DFT results

With r2SCAN+rVV10, we obtain for the (10-11) surface of B6As [R-3m] an ionization potential of 5.94 eV.

Calculations on the (001) surface of CaY2S4 [Pnma] with r2SCAN yield an ionization potential of 6.25 eV.

With r2SCAN+U, we obtain for a (1 1 0)-oriented pyrochlore Lu2V2O7 surface [Fd-3m, No. 227] an ionization potential of 4.97 eV.

Calculations on a (2 0 1)-oriented Ca3 Pb1 Te4 surface [Cmmm, No. 65] with r2SCAN+rVV10 yield an ionization potential of 5.12 eV.

Calculations on the (100) surface of ZnIn2Se4 [I-4] with r2SCAN yield an ionization potential of 6.06 eV.

Calculations on the (210) surface of Mg4CdTe5 [I-4] with r2SCAN yield an ionization potential of 5.98 eV.

With r2SCAN, we obtain for a (0 1 0)-oriented wolframite-type MgWO4 surface an ionization potential of 7.31 eV.

Calculations on a (2 1 0)-oriented Cd2 Ge1 O4 surface [Pnma, No. 62] with r2SCAN yield an ionization potential of 7.19 eV.

With r2SCAN, we obtain for a (0 0 1)-oriented Cl6 Gd3 N1 surface [P-1, No. 2] an ionization potential of 7.28 eV.

With r2SCAN, we obtain for the (11-1) surface of LaAsO3 [P21/m] an ionization potential of 5.61 eV.

With r2SCAN, we obtain for a (1 0 0)-oriented Ba1 Li1 N1 surface [Pnma, No. 62] an ionization potential of 1.60 eV.

With r2SCAN+rVV10, we obtain for a (0 1 0)-oriented Cu1 Hf2 Se5 Tl1 surface [Cmcm, No. 63] an ionization potential of 4.51 eV.

Calculations on a (1 3 0)-oriented As1 Bi1 Ca2 O6 surface [Cmc21, No. 36] with r2SCAN yield an ionization potential of 5.19 eV.

With r2SCAN+rVV10, we obtain for a (1 0 2)-oriented Ag1 Al1 Mg2 S4 surface [I-42m, No. 121] an ionization potential of 5.86 eV.

With r2SCAN, we obtain for a (1 0 2)-oriented Mg1 Te4 Zn3 surface [I-42m, No. 121] an ionization potential of 5.58 eV.

With r2SCAN, we obtain for a (1 0 0)-oriented Be1 Ge2 Hg1 P4 surface [I-4, No. 82] an ionization potential of 5.34 eV.

With r2SCAN, we obtain for a (0001)-oriented Mo1 O12 Sc6 surface [R-3, No. 148] an ionization potential of 6.98 eV.

Calculations on a (2 0 1)-oriented Be1 O7 Si2 Sr2 surface [P-421m, No. 113] with r2SCAN yield an ionization potential of 5.66 eV.

With r2SCAN, we obtain for a (1 0 1)-oriented orthorhombic YF3 surface [Pnma, No. 62] an ionization potential of 9.18 eV.

Calculations on a (1 0 0)-oriented Au1 Cd1 Rb1 S2 surface [Pcca, No. 54] with r2SCAN yield an ionization potential of 2.90 eV.

Calculations on a (0 1 1)-oriented Se3 Si1 Y1 surface [P21/c, No. 14] with r2SCAN+rVV10 yield an ionization potential of 5.81 eV.

Calculations on a (0 1 0)-oriented S3 Sc2 surface [Fddd, No. 70] with r2SCAN yield an ionization potential of 5.83 eV.

With r2SCAN, we obtain for the (001) surface of AgCu2AsS4 [I-42m] an ionization potential of 5.23 eV.

Calculations on a (2 1 0)-oriented Zn2SiO4-III surface with r2SCAN yield an ionization potential of 7.31 eV.